* monoclinic TiSnSe₄ (C2/m): r2SCAN+rVV10 wavelength of the reflectance dip 560 nm, reflectivity at the bottom of the spectral dip 29 %
* LiLaBi (P63/mmc): r2SCAN+rVV10 wavelength of the reflectance dip 420 nm, reflectivity at the bottom of the spectral dip 38 %
* Co3SnN (Fd-3m): DFT (r2SCAN) wavelength of the reflectance dip 390 nm, reflectivity at the bottom of the spectral dip 47 %
* monoclinic Ti₄Se₅S (C2/m): DFT (r2SCAN) wavelength of the reflectance dip 440 nm, reflectivity at the bottom of the spectral dip 28 %
* orthorhombic MnRhGe (Ima2): DFT (r2SCAN) wavelength of the reflectance dip 540 nm, reflectivity at the bottom of the spectral dip 46 %
* tetragonal Ca₂MgAg (P4/mmm): DFT (r2SCAN) wavelength of the reflectance dip 490 nm, reflectivity at the bottom of the spectral dip 53 %
* tetragonal Y₅SnSe₄ (I4/m): r2SCAN+rVV10 wavelength of the reflectance dip 720 nm, reflectivity at the bottom of the spectral dip 18 %
* orthorhombic Y₂Zn₅Sn (Cmcm): DFT (r2SCAN) wavelength of the reflectance dip 520 nm, reflectivity at the bottom of the spectral dip 49 %
* TlAgI3 (P21/m): r2SCAN+rVV10 wavelength of the reflectance dip 540 nm, reflectivity at the bottom of the spectral dip 9 %
* tetragonal La₂Sc₂Si₂O (I4/mmm): DFT (r2SCAN) wavelength of the reflectance dip 400 nm, reflectivity at the bottom of the spectral dip 40 %
* cubic Sc₂Ir (Fd3̄m): DFT (r2SCAN) wavelength of the reflectance dip 670 nm, reflectivity at the bottom of the spectral dip 52 %
* NdCo2Si2 (I4/mmm): DFT (r2SCAN) wavelength of the reflectance dip 440 nm, reflectivity at the bottom of the spectral dip 37 %
* tetragonal Ti₃Co₂Pt (P4/mmm): DFT (r2SCAN) wavelength of the reflectance dip 720 nm, reflectivity at the bottom of the spectral dip 43 %
* tetragonal ScTiRh (P4/nmm): DFT (r2SCAN) wavelength of the reflectance dip 720 nm, reflectivity at the bottom of the spectral dip 57 %
* tetragonal MnGaGe (P4/nmm): DFT (r2SCAN) wavelength of the reflectance dip 570 nm, reflectivity at the bottom of the spectral dip 49 %
* hexagonal Y₃ZnIn₃Ge₂ (P6̄2m): DFT (r2SCAN) wavelength of the reflectance dip 600 nm, reflectivity at the bottom of the spectral dip 53 %